OF2 (Pnma), at 8 GPa | HSEsol | theoretical Eg^dir 4.874 eV
triclinic Pb5GeO8 (P-1, triclinic), (001) plane strained biaxially by +1% | HSE | theoretical Eg^dir 3.378 eV
rhombohedral In2SrO4 (R-3m, rhombohedral) | r²SCAN+rVV10 | theoretical Eg^dir 1.304 eV; vs measured: In2SrO4 (tunnel structure, Pnma): band gap = 3.6 eV
monoclinic Au5K7Sb4O16 (P2, monoclinic), in the unit cell of K7Ag5Sb4O16 | r²SCAN | theoretical Eg^dir 1.588 eV
monoclinic Ge2ZrF8 (C2/m, monoclinic), -0.5% axial strain in the [010] direction | r²SCAN+rVV10 | theoretical Eg^dir 4.699 eV
orthorhombic GaInSSe (Pmn2_1, orthorhombic) | HSE06@PBE | theoretical Eg^dir 2.304 eV
rhombohedral AlLuB2O6 (R-3, rhombohedral) | HSE | theoretical Eg^dir 7.870 eV
triclinic C14H18Br2N2Pd (P-1, triclinic) | HSE06+D3(BJ) | theoretical Eg^dir 3.762 eV
triclinic C10H14O4Pt (P-1, triclinic), (001) plane strained biaxially by -1.6% | rev-vdW-DF2 | theoretical Eg^dir 2.370 eV
hexagonal WO3 (P6/mmm, hexagonal), (11-20) in-plane biaxial strain of +2%, no out-of-plane cell relaxation | LAK | theoretical Eg^dir 1.884 eV; vs measured: unstrained WO3 (P21/c): smallest direct gap = 3.5 eV (direct optical gap, photoelectrochemical)
C4H5F3O3 (P-1) | TPSSh | theoretical Eg^dir 6.360 eV
rhombohedral Mg2Pb5Se2Te5 (R3m, rhombohedral), (0001) in-plane biaxial strain of +1.5%, no out-of-plane cell relaxation | BLYP | theoretical Eg^dir 0.799 eV
SnPb7Se4Te4 (Pm), -2.4% biaxial strain in the (010) plane | MS-B86bl (remark: doubtful: the gap is so narrow that the bands may be crossed or inverted) | theoretical Eg^dir 0.217 eV
triclinic C7H6N4S (P-1, triclinic) | DD-r²SCANH | theoretical Eg^dir 4.300 eV
triclinic C3H6N8 (P-1, triclinic) | DD-RSH-CAM | theoretical Eg^dir 7.128 eV
tetragonal YbFCl (P4/nmm, tetragonal), under 6 GPa | Hartree-Fock (remark: 4f levels left out) | theoretical Eg^dir 14.65 eV
monoclinic C5FeSe5 (C2/c, monoclinic), (100) plane strained biaxially by +2% | HSE | theoretical Eg^dir 2.379 eV | hole effective mass mh* harmonically averaged over directions 1.108 m0
rhombohedral LaBa2SbO6 (R-3, rhombohedral), (0001) plane strained biaxially by -1.5% | HSE06@PBE | theoretical Eg^dir 6.083 eV
orthorhombic Zn3CdS2Se2 (Cmm2, orthorhombic), in the unit cell of PbZn3S2Se2 | SOGGA11-X | theoretical Eg^dir 3.503 eV
monoclinic GaAlTe2 (Cm, monoclinic), (001) plane strained biaxially by -1.5% | GLLB-SC | theoretical Eg^dir 2.302 eV
triclinic C6H4ClNO2 (P1, triclinic), under 4 GPa | PBEsol+D3(BJ) | theoretical Eg^dir 3.137 eV
Pb2SnS3 (Pmmn), +1% biaxial strain in the (001) plane, other dimensions held | HSE | theoretical Eg^dir 1.256 eV | strain energy Es 1.937 meV per atom | average in-plane stress (tensile positive) 1.202 GPa
Ba2SnTiO6 (Fm-3m), -1.5% uniaxial strain along [110] | GGA-PBEsol | theoretical Eg^dir 3.101 eV
GeCSi6 (Cmm2) | HSE (remark: doubtful) | theoretical Eg^dir 0.446 eV
trigonal SnHf2S4Se2 (P3m1, trigonal), (0001) in-plane biaxial strain of +1.5%, no out-of-plane cell relaxation | HSE06+D3(BJ) | theoretical Eg^dir 2.179 eV | median energy of optical transitions 5.699 eV
Ag2MgSiO4 (I-4), on the lattice of Ag2CdSiO4 | HSE | theoretical Eg^dir 2.829 eV
trigonal Zn3CdS3Se (P3m1, trigonal) | HSE06@PBE | theoretical Eg^dir 1.718 eV
orthorhombic HgZnCdMgTe4 (Pmm2, orthorhombic), uniaxial strain ∥ [010]: +2%, transverse dimensions constant | HSE12s | theoretical Eg^dir 1.443 eV
tetragonal BiCa3ClBr2 (P4/mmm, tetragonal) | DD-r²SCANH | theoretical Eg^dir 3.092 eV
InSiTe3, sheet, +3% biaxial strain in its plane | HSEsol | theoretical Eg^dir 1.429 eV | hole effective mass mh* harmonically averaged over directions 0.381 m0
tetragonal Ba5Sb2OSe (P4/mmm, tetragonal) | GGA-PBEsol | theoretical Eg^dir 0.486 eV
trigonal CsGeO6Cl (P312, trigonal), +1.6% axial strain in the [11-20] direction | HSE | theoretical Eg^dir 4.276 eV | strain energy Es 1.778 meV per atom | stress along the uniaxial loading direction (positive for tension) 2.633 GPa